rock-salt magnesia, N at the O position adjacent to Sc at the Mg position, charge 0, atom: Mg with 1 N at 2.10 Å and 5 O at 2.12 to 2.13 Å, 2.1 Å from the defect; r2SCAN ΔSCF (remark: such values missed their lab check, which had only other elements; the frozen core may make Mg's shifts 10 to 20% too large); ΔBE(Mg 2p) vs. defect-free bulk: -0.47 eV; initial-state term of ΔEB(Mg 2p) (defective minus perfect crystal): -0.36 eV; final-state contribution to the Mg 2p core-level shift relative to the perfect crystal: -0.11 eV
monoclinic zirconium oxide, Mg at the Zr position adjacent to Y at the Zr position, charge -1, atom: Mg with 7 O at 2.04 to 2.30 Å, part of the defect; HSE06 ΔSCF on r2SCAN geometries (remark: such values missed their lab check, which had only other elements; the frozen core may make Mg's shifts 10 to 20% too large); Mg 2p XPS chemical shift vs. Mg on the Zr site (q = -2): 0.40 eV
BN (F-43m), C on B's site next to Mg on B's site, charge 0, atom: Mg with 4 N at 1.81 to 1.84 Å, part of the defect; HSE06 ΔSCF on r2SCAN geometries (remark: such values missed their lab check, which had only other elements; the frozen core may make Mg's shifts 10 to 20% too large); Mg 2p XPS chemical shift vs. Mg on the B site (q = -1): 0.79 eV
cuprite dicopper oxide, Mg at the Cu position adjacent to Mg at the Cu position, charge +2, atom: Mg with 4 O at 1.94 to 2.12 Å, part of the defect; PBEsol ΔSCF on r2SCAN geometries (remark: such values missed their lab check, which had only other elements; the frozen core may make Mg's shifts 10 to 20% too large); Mg 2p XPS chemical shift vs. Mg on the Cu site (q = +1): 0.48 eV
β-gallia (#12), Mg at the Ga position adjacent to Si at the Ga position, charge 0, on the Ga site with 6 O at 1.94 to 2.07 Å and the Ga site with 4 O at 1.84 to 1.87 Å, atom: Mg with 6 O at 2.00 to 2.12 Å, part of the defect; HSE06 ΔSCF on r2SCAN geometries (remark: such values missed their lab check, which had only other elements; the frozen core may make Mg's shifts 10 to 20% too large); Mg 2p XPS chemical shift vs. Mg on the Ga site (q = -1): 0.55 eV